[r2SCAN+rVV10] La5PSe4 (space group I4/mmm): absorptive part of the interband relative permittivity at 3 eV = 3.0, absorptive part of the interband relative permittivity at 5 eV = 7.0
[r2SCAN meta-GGA] YPd₄Zn₂Al (space group R3̄m, no. 166): zz component of the Y electric-field-gradient tensor in its principal axis system = -1.86 ×10²¹ V/m², Y quadrupolar asymmetry parameter η_Q = 0.00, zz component of the Zn electric-field-gradient tensor in its principal axis system = 2.90 ×10²¹ V/m², Zn quadrupolar asymmetry parameter η_Q = 0.00, magnitude of C_Q(Zn) = 8.56 MHz, highest NQR transition frequency for Zn = 2.57 MHz
[r2SCAN meta-GGA] ZnCrSnS₄ (space group Imma, no. 74): Zn 3d orbital occupancy per atom = 10, mean energy of the filled zinc 3d states measured from the Fermi level = -8.19 eV, Cr 3d orbital occupancy per atom = 4.7, mean energy of the filled chromium 3d states measured from the Fermi level = -3.32 eV, Sn 5s orbital occupancy per atom = 1.5, mean energy of the filled tin 5s states measured from the Fermi level = -7.65 eV
[HSE06 hybrid DFT] RaNi₃V₂O₈(OH)₂ (space group R3̄m, no. 166): computed E_gap = 3.9 eV
[r2SCAN meta-GGA] Tb₂Ni₂In (space group Cmmm, no. 65): Tb 5d orbital occupancy per atom = 2.2, mean energy of the filled terbium 5d states measured from the Fermi level = -2.28 eV, Ni 3d orbital occupancy per atom = 8.9, mean energy of the filled nickel 3d states measured from the Fermi level = -1.91 eV, In 5s orbital occupancy per atom = 1.2, mean energy of the filled indium 5s states measured from the Fermi level = -5.70 eV
[r2SCAN meta-GGA] BaMg₂PtAu (space group I4mm, no. 107): C11 = 85.5 GPa, C12 = 38.4 GPa, C13 = 48.4 GPa, C33 = 87.9 GPa, C44 = 23.4 GPa, C66 = 24.5 GPa
[r2SCAN+rVV10] Ba₆Sb₃IBr₂ (space group C2/m, no. 12): atomic volume = 43 A^3/atom
[r2SCAN meta-GGA] FeCo₂InC (space group P4/mmm, no. 123): bulk resistivity times mean free path along the axis where the product is largest = 14.8 ×10⁻¹⁶ Ω m², degree of spin polarization of the current = 56 %
[r2SCAN meta-GGA] Mg2ZrGa (space group P4/mmm): unscreened intraband plasma energy = 4.33 eV, lowest of the three principal unscreened plasma energies = 3.82 eV, lowest plasmon energy ħω_pl = 14.03 eV, solar absorptance of an opaque sample = 46 %, luminous transmittance of a 10 nm thick film = 29 %, width of the energy range where the principal components of Re ε differ in sign = 0.00 eV
[r2SCAN+rVV10] C₆H₁₀Br₂HgN₂S₄ (space group P1̄, no. 2): computed E_gap = 3.2 eV
[HSE06 hybrid DFT] RbCuPS₄ (space group I4/mcm, no. 140): computed E_gap = 1.9 eV
[r2SCAN meta-GGA] Sr2IrZn2 (space group C2/m): mean Sr Bader volume = 21.6 Å³, mean Ir Bader volume = 31.8 Å³, mean Zn Bader volume = 26.2 Å³
[r2SCAN meta-GGA] MgPd6Al8 (space group R-3): C11 = 210 GPa, C12 = 88.1 GPa, C13 = 83.0 GPa, C33 = 266 GPa, C44 = 64.1 GPa, C14 = -0.5 GPa
[r2SCAN meta-GGA] MnRh₂Zn (space group Fm3̄m, no. 225): absorptive part of the interband relative permittivity at 3 eV = 15, absorptive part of the interband relative permittivity at 5 eV = 8.1
[r2SCAN meta-GGA] SrAg5Zn7 (space group Imm2): width of the energy range where the principal components of Re ε differ in sign = 0.00 eV, average interband dielectric loss factor ε″ over the 800–2500 nm band = 44
[r2SCAN+U] CoB2O4 (space group C2/c): mean Co spin magnetic moment including the spin polarization it induces = 3 μB
[r2SCAN+rVV10] Cs2Pd3S4 (space group P63/mmc): conduction-band effective mass = 1.20 mₑ
[r2SCAN meta-GGA] CaGeSi (space group R-3m): optical reflectivity R at 450 nm = 49 %, optical reflectivity R at 550 nm = 43 %, optical reflectivity R at 633 nm = 45 %, optical reflectivity R at 650 nm = 45 %
[r2SCAN meta-GGA] LaPdGe₂ (space group Cmcm, no. 63): average Bader charge of La = 1.57 e, average Bader charge of Pd = -0.83 e, average Bader charge of Ge = -0.37 e
[r2SCAN meta-GGA] Co₃Ir₂Pt₂ (space group C2/m, no. 12): average Bader charge of Co = 0.54 e, average Bader charge of Ir = -0.31 e, average Bader charge of Pt = -0.50 e
[r2SCAN meta-GGA] Ce2CdN2Te2 (space group P42/nmc): N 2p orbital occupancy per atom = 3.7, centre of gravity of the occupied N 2p states with respect to the top of the valence band = -2.37 eV, Te 5s orbital occupancy per atom = 1.8, centre of gravity of the occupied Te 5s states with respect to the top of the valence band = -10.83 eV, Te 5p orbital occupancy per atom = 4.8, centre of gravity of the occupied Te 5p states with respect to the top of the valence band = -2.13 eV
[r2SCAN+U] Ba3CrSn2O9 (space group C2/m): Néel temperature T_N = 3.9 K, mean-field ordering temperature = 6.0 K, Curie–Weiss θ = -4.5 K, energy span of the magnon dispersion = 1.7 meV, largest spin-wave velocity = 1.0 km/s, spin-wave velocity along the slowest direction = 0.43 km/s
[r2SCAN meta-GGA] TaNbGaC (space group P6₃mc, no. 186): Ta 5d orbital occupancy per atom = 3.9, mean energy of the filled tantalum 5d states measured from the Fermi level = -3.61 eV, Nb 4d orbital occupancy per atom = 4.1, mean energy of the filled niobium 4d states measured from the Fermi level = -3.37 eV, Ga 4s orbital occupancy per atom = 1.1, mean energy of the filled gallium 4s states measured from the Fermi level = -6.71 eV
[r2SCAN meta-GGA] AgPdF₄ (space group P2₁/c, no. 14): energy above hull (E_hull) = 11 meV/atom, cohesive energy = 3.17 eV/atom, calculated density = 5.95 g cm⁻³